According to PBEsol, tetragonal yttrium iron germanide YFe2Ge2 in I4/mmm, no. 139 has a shear elastic modulus of 66 GPa and a Young's modulus E of 171 GPa.
According to r²SCAN, tetragonal intermetallic LaAuGa3 in I4mm, no. 107 has a shear elastic modulus of 40.2 GPa and a Young's modulus E of 105 GPa.